Computed values

Q: What does HSE06 ΔSCF on r²SCAN+rVV10 geometries give for a C atom (bonded to 2 H, C and Al; C-C 1.54 Å, C-Al 2.01 Å) of intact adsorbed AlEt3 on amorphous HfO2 with 6.7 F per nm² (coverage 0.84 per nm²) (remark: its lab check passed, but had no case like this; one small patch, and a learned potential made the glass; the surface is metastable, as it has a lower form)?
A: The C 1s BE (vs. E_vac of the adsorbate-free surface, one-point calibration to experiment) is 288.90 eV.

Task: estimate the harmonic transition-state theory on rev-vdW-DF2 result for the reaction Ru(cod)(CO)3* → Ru(cod)(CO)2* + CO* on Ru(0001) precovered with 1.3 cod per nm² (1.59 nm² cell, cod: 1,5-cyclooctadiene) (remark: this method missed its lab check on clean surfaces' barriers; no saddle, as the path falls straight to the products; may be too fast, as any rise to the separated fragments isn't counted).
Answer: log10 of the reactive sticking coefficient at 300 °C, neglecting site blocking by the layer 0.0

Task: estimate the result of a collision-limit estimate on r²SCAN-D4//PBE0-D3(BJ) for the gas-phase reaction Pd(PF3)3 → Pd(PF3)2 + PF3 (remark: not checked against measurements).
Answer: upper-limit estimate of log10(k∞ / s⁻¹) at T = 200 °C 6.7, upper-limit estimate of log10(k∞ / s⁻¹) at T = 300 °C 8.8 and upper-limit estimate of log10(k∞ / s⁻¹) at T = 400 °C 10.3

Task: estimate the DFT-r2SCAN result for Cd on Ti's site at the I2 stacking fault on (0001) in Ti (space group P63/mmc) (remark: this method probably overstates the magnetism).
Answer: magnetic moment of the cadmium atom on the lattice site closest to the fault 0.00 μB

Task: estimate the PBE0-D3(BJ)//ωB97X-D3(BJ) result for the gas-phase ligand-exchange reaction WH2(O)F2 + BH3 → WH3(O)F + BH2F (remark: not checked against measurements).
Answer: TS enthalpy at 298 K relative to separated reactants (singlet pathway, step 2 of 2) -102.1 kJ mol⁻¹

Task: estimate the RPBE on r²SCAN geometries result for aluminum impurity atoms dissolved in TiSi (space group Pnma) (element-rich limits at μi = μi(pure element) or where a vacancy formation energy reaches zero, other compounds neglected) (remark: not checked against measurements).
Answer: equilibrium Ea for interstitial diffusion from the ground-state site, Ti-rich 6.71 eV and equilibrium Ea for interstitial diffusion from the ground-state site, Si-rich 5.23 eV

Task: estimate the r²SCAN on r²SCAN+rVV10 geometries result for one N2 molecule in amorphous Nb2O5 (at one cell's bottleneck, in a ring of 7 Nb and 7 O atoms, centred 2 Å from the nearest atom of the undisturbed glass, closest contact N to O 2.38 Å) (remark: not checked against measurements; a learned potential made the glass; bonds of the glass change; a lower path may be missing).
Answer: permeation energy barrier ΔE_perm (top of the easiest pathway through the glass, with the free gas as zero) 2.50 eV

Task: estimate the PBEsol on r²SCAN geometries result for Pd migration by the vacancy mechanism in CoSi2 (space group Fm-3m) (starting from Pd on Si's site and a vacancy of Si, whose lowest pair has Pd moved to Co's site) (remark: not checked against measurements; a structure wasn't relaxed in its final electronic state; an upper bound; activation energies built on it missed their lab check).
Answer: Em in the (010) plane 1.81 eV, upper bound on the migration barrier for three-dimensional diffusion 1.82 eV and energy of the highest solute–vacancy exchange transition state above the lowest-energy solute–vacancy pair 1.81 eV

Q: What does rev-vdW-DF2 give for the surface reaction CH2CCHCC* → CH2CCH* + C2* on η2 CuAl(001) (Al/Cu termination, b < c < a setting) (remark: not checked against measurements)?
A: The reaction energy E_rxn, non-interacting separate adsorbates is 0.76 eV.

Task: estimate the HSE06 on r²SCAN+rVV10 geometries result for a free-standing (100) film of 3 cation layers cut from polar orthorhombic (Pca21) Hf0.5Zr0.5O2 (polar axis c, Hf and Zr in alternate planes, bare) (remark: not checked against measurements).
Answer: energy of the parent bulk crystal relative to the bulk monoclinic (P21/c) phase 66.5 meV per cation

Task: estimate the result of a mean-field microkinetic model on RPBE//rev-vdW-DF2 (worse than guessing on published processes) for atomic layer deposition (thermal) of nickel on Ni(111) from Ni(tmeda)Cl2 and then N2H4 (doses: 10 Pa for 2 s then 100 Pa for 10 s, with 5 s purges, tmeda: tetramethylethylenediamine) (remark: this model missed its lab check; the model has no sink for the precursor's carbon, so any that stays limits growth; the precursor may be bound too weakly, as this method favours another spin; saturation is unsure, as dense layers rebuild the surface; no growth of Ni, with solid C favoured; that may be false, as this functional puts deposition too far uphill).
Answer: net GPC (Ni, 100 °C) 0.00 atoms/nm² and net GPC (Ni, 200 °C) 0.00 atoms/nm²

Q: What does DFT-r2SCAN give for F-43m AlAs containing 6.8×10²⁰ cm⁻³ of S_As defects (3.12% of As sites) (neutral dopants in a periodic supercell, undoped r2SCAN lattice parameters, without SOC) (remark: not checked against measurements)?
A: The change in energy on doping of the lowest level arising from the conduction band edge splitting is -0.101 eV, the unfolded spectral weight of the lowest component of the split conduction band minimum is 30 %, the doping-induced shift of the second-lowest level of the split conduction band edge is -0.024 eV and the spectral weight of the second-lowest sublevel of the split CBM is 66 %.

Task: estimate the r²SCAN+rVV10 result for the band of the rock of CH3 bonded to Si (mixed with the antisymmetric Si-C stretch of CH3 bonded to Si; the 2nd highest in wavenumber of 3 such; 2 modes per cell) at the reacting site before the step O-SiMe3* + Si2Cl6 → O-Si(SiCl3)Cl2* + SiMe3Cl (earlier: SiMe3(NMe2) binds at O-H and loses NMe2 as HNMe2; SiCl3 = trichlorosilyl) on (101)-oriented alpha-cristobalite SiO2 with 4.9 Q3 Si-OH surface sites per nm² (1.6 nm² supercell).
Answer: proportion of the band due to the named motion 58 %

Q: What does DFT-r2SCAN give for an O atom (bonded to 2 Ga and 1 Zn; 3.83 Å from the defect) at an O vacancy (charge 0; the missing O was bonded to 3 Ga; nearest metals Ga at 1.5 Å, Ga at 1.5 Å, Ga at 2.0 Å, Ga at 3.2 Å and Zn at 3.3 Å) in a-Ga-Zn-O (cation ratio Ga:Zn = 5:1) (remark: not checked against measurements; a learned potential made the glass; with the core hole its sign may differ)?
A: The initial-state O 1s core-level binding energy shift relative to the O average in the defect-free film is -0.07 eV and the O 1s binding energy shift without final-state effects, relative to the same atom in the absence of the defect is -0.13 eV.

Task: estimate the PBEsol on rescaled r²SCAN geometries result for interstitial P in TiC (space group Fm-3m) (host C forced off its site and replaced there by P, exposed to 1 bar PH3 + 1 bar H2, compound formation suppressed) (remark: not checked against measurements; the lowest interstitial has a host atom off its site, which may take a high barrier to reach; in the undisturbed crystal it would dissolve less, bind to vacancies more strongly and perhaps move faster).
Answer: log₁₀ ceq (dissolved P atoms per host atom, T = 100 °C) -47.9, log₁₀ ceq (dissolved P atoms per host atom, T = 400 °C) -25.9 and log₁₀ ceq (dissolved P atoms per host atom, T = 800 °C) -15.6

Task: estimate the harmonic transition-state theory on RPBE//rev-vdW-DF2 result for the reaction Cu(hfac)(cod)* → Cu(hfac)* + cod* on Al-terminated θ-CuAl2(001) precovered with 3.8 CH3 per nm² (1.83 nm² cell, cod: 1,5-cyclooctadiene, hfac: hexafluoroacetylacetonate) (remark: the saddle has no imaginary mode on a rigid slab; the surface itself rearranges; the search may have missed a lower arrangement of the layer; may be too fast, as any rise to the separated fragments isn't counted; further bonds break past the saddle).
Answer: log10 of the reactive sticking coefficient at 300 °C, neglecting site blocking by the layer -11.3

Task: estimate the r²SCAN+rVV10 result for ZrCl4 adsorbate on a GaAs(100)-(2×2) slab ending in As dimers that each hold one H atom (adsorbed without dissociation, 0.78/nm²) (remark: not checked against measurements).
Answer: adsorption energy (negative if bound) -0.93 eV

Task: estimate the HSE06 on r²SCAN geometries result for a Zn atom (bonded to 4 O; 2.64 Å from the defect) at interstitial H (charge -1; as a hydroxyl; nearest metals Zn at 2.3 Å, Zn at 2.5 Å, Zn at 2.6 Å, Zn at 2.6 Å and Ga at 2.8 Å) in a-Ga-Zn-O (cation ratio Ga:Zn = 1:1) (remark: such values missed their lab check; a learned potential made the glass; metals trap two of the electrons).
Answer: ⁶⁷Zn quadrupolar coupling constant C_Q 31.2 MHz

Q: What does r²SCAN ΔSCF on r²SCAN+rVV10 geometries give for a surface Ti atom (bonded to 5 N, and to N of the adsorbate; 0.3 Å above the adsorbate-free surface's top heavy atom) beside the adsorbed product of the step SiH3* → SiH2* + H* (earlier: SiH3(NiPr2) dissociates at its bond to NiPr2) on bare TiN(100) (coverage 0.86 per nm²) (remark: its lab check passed, but had no case like this; its calibration, in a metal, may not carry over; the product may have lower forms)?
A: The BE(Ti 2p3/2) relative to the Fermi edge with single-line experimental calibration is 455.32 eV.

Q: What does HSE06-D3(BJ)//r²SCAN+rVV10 give for the reaction O-AlMeCl* + H2O2 → O-AlCl(OMe)* + H2O (oxidant's insertion; following O-H* + AlMe2Cl → O-AlMeCl* + CH4; the grafted Al is bonded to one O and two OH of the surface) on hydroxylated α-Al2O3(0001) (15.3 bridging OH nm⁻²) (1.37 nm² surface cell) (remark: not checked against measurements)?
A: The E_ads before reaction (negative = bound) is -0.69 eV, the overall reaction energy ΔE (isolated reactants → isolated products) is -4.16 eV, the reaction energy from isolated reactants to adsorbed products (before desorption) is -4.75 eV and the desorption energy of the gas-phase product is 0.59 eV.

Q: What does harmonic transition-state theory on RPBE//rev-vdW-DF2 give for the reaction SiCl2I* → SiCl2* + I* on Si/Ti-terminated Ti5Si3(0001) (remark: the program warned about an electronic state)?
A: The log10 of the forward rate constant in s⁻¹ at 200 °C is 5.6, the log10 of the forward rate constant in s⁻¹ at 300 °C is 6.8, the log10 of the forward rate constant in s⁻¹ at 400 °C is 7.6 and the log10 of the reverse reaction rate per site in s⁻¹ at unit coverages and 300 °C is -4.7.

Q: What does DFT-r2SCAN give for an O atom (bonded to 1 In and 2 Ga; 2.55 Å from the defect) at interstitial H (charge -1; as H on metal; nearest metals Ga at 1.6 Å, In at 2.1 Å, Ga at 3.0 Å, Ga at 3.0 Å and Ga at 3.3 Å) in a-In-Ga-O (cation ratio In:Ga = 1:5) (remark: such values missed their lab check; a learned potential made the glass; usually not the lowest form at this charge)?
A: The ¹⁷O C_Q is 5.18 MHz and the asymmetry parameter η of the electric field gradient tensor is 0.35.

Q: What does DFT-HSE06 give for a Si vacancy with added H near the interface of SiO2 on Si0.75Ge0.25(001) strained to Si (3.5 Å deep in Si0.75Ge0.25, measured from interface 1) (remark: one site in one model; a nearby site is lower; a lower state of another sort isn't counted; includes a wider rearrangement of the stack; the defect moves or rebonds away from this site; not checked against measurements)?
A: The E_bind of H (isolated-atom reference, positive = stable against loss of the atom), same charge 0 with and without the atom is 3.59 eV, the E_bind of H (isolated-atom reference, positive = stable against loss of the atom), same charge -1 with and without the atom is 3.68 eV, the binding energy relative to an isolated H atom (positive if bound) with the Fermi level at the valence band maximum of Si0.75Ge0.25 is 3.59 eV and the energy released on binding a free H atom with the Fermi level in the middle of the Si0.75Ge0.25 band gap is 3.68 eV.

Task: estimate the harmonic transition-state theory on optB88-vdW//rev-vdW-DF2 result for the reaction CoCp2* → Co(Cp)* + (Cp)* on Co/Si-terminated CoSi(100) precovered with 6.4 Cl per nm² (1.56 nm² surface supercell) (remark: the same calculation in rev-vdW-DF2 missed its lab check on clean surfaces' barriers; any barrier to entering the layer is left out; DFT didn't follow the whole path; may be too fast, as any rise to the separated fragments isn't counted).
Answer: log10 of the reactive sticking coefficient at 300 °C, neglecting site blocking by the layer -5.9

Task: estimate the r²SCAN+rVV10 result for GaMe3 adsorbed on GaN(0001), with three Cl for every four top Ga atoms (adsorbed without dissociation, 0.95/nm²) (remark: partly dissociated, with a bond stretched by over 18%; the slab has an unscreened polarization field; at best metastable, as a reacted form is lower in r2SCAN+rVV10; a bond of the surface opens).
Answer: surface distortion energy 1.96 eV, adsorbate deformation energy 2.44 eV, adsorbate-surface interaction energy E_int at the adsorbed geometry -5.14 eV and adsorption energy contribution from nonlocal vdW correlation -0.40 eV

Q: What does PBE0-D3(BJ)//ωB97X-D3(BJ) give for fragmentation of the vapor-phase tetrahydrofuran adduct MoO2Cl2·THF on electron capture into a neutral oxygen atom and [MoOCl2·THF]⁻ (a cluster of weakly bound fragments) (thf: tetrahydrofuran) (remark: not checked against measurements)?
A: The thermochemical threshold at 0 K is 4.10 eV.

Q: What does ωB97M-V/SMD//B3LYP-D4 with no outer waters give for aqueous [Ba(C4H5O6)(H2O)8]⁺ (tricapped trigonal prismatic, singlet, ligand bound by 1 carboxyl O, protonated at alcohol O ×2 and carboxyl O; ligand, in any protonation state: L-tartrate)?
A: The IAO charge on Ba is 1.81 e, the intrinsic atomic orbital (IAO) charge of the L-tartrate ligand is -0.90 e, the mean net charge per inner-sphere water molecule in the intrinsic atomic orbital basis is 0.01 e and the q_IAO(most positive H) is 0.429 e.

Task: estimate the harmonic transition-state theory on optB88-vdW//rev-vdW-DF2 result for the elementary step *CH3OH → *CH3O + *H on Rh(211) in the presence of 1.7 adsorbed MeCp per nm² (1.78 nm² surface supercell) (remark: the same calculation in rev-vdW-DF2 missed its lab check on clean surfaces' barriers; the layer has a lower arrangement that the search missed; any barrier to entering the layer is left out).
Answer: log10 of the reactive sticking coefficient at 300 °C, neglecting site blocking by the layer -0.3

Task: estimate the binary-encounter-Bethe (BEB) theory on Hartree-Fock orbitals with an ωB97M-V threshold result for gaseous NiI (name: nickel monoiodide) (remark: not checked against measurements; its ionization threshold is unsure).
Answer: electron-impact TICS at 10 eV 0.570 Å² and electron-impact TICS at 12 eV 1.72 Å²

Task: estimate the r²SCAN+rVV10 result for B2H6 adsorbed on fluorinated bixbyite Y2O3(111), with 3.1 bridging F per nm² (coverage 0.52 per nm², intact) (remark: at best metastable, as a reacted form is lower in r2SCAN+rVV10).
Answer: surface distortion energy 0.03 eV, adsorbate deformation energy 0.02 eV, adsorbate-surface interaction energy E_int at the adsorbed geometry -0.58 eV and adsorption energy contribution from nonlocal vdW correlation -0.20 eV

Q: What does TASK on r²SCAN geometries give for Ti_Ge-doped rutile-type GeO2 (P42/mnm) at 2.08% Ge-site occupancy (7.5×10^20 cm^-3) (neutral dopants in a periodic supercell, undoped r2SCAN lattice parameters, without SOC) (remark: not checked against measurements)?
A: The conduction band velocity normalized to the undoped band's at the level one electron per dopant would reach (corrected for the dopant array's band folding) is 0.99, the unfolded CB spectral weight at EF assuming 1 e⁻ per dopant is 97 %, the contribution of titanium orbitals to the conduction band at the hypothetical Fermi surface for one electron per dopant is 0.5 % and the conduction-band character from the original atom on the dopant site before substitution, at the one-electron-per-dopant Fermi level is 1.2 %.

Task: estimate the r²SCAN+rVV10 on rev-vdW-DF2 geometries result for an ordered monolayer of the phosphonic acid C12H11O3P (R-PO(OH)2 → RPO3H* + H*, R = biphenyl-4-yl, H* on a surface anion) on uncovered (110) surface of SnO2 with the rutile structure (coverage 3.11 molecules nm⁻², 2 per surface cell) (remark: not checked against measurements; sensitive to the slab's thickness; a proton has passed between the heads, so the equation gives their average form).
Answer: SAM formation energy per molecule vs the unfunctionalized surface and gas-phase precursor (negative if exothermic) -4.30 eV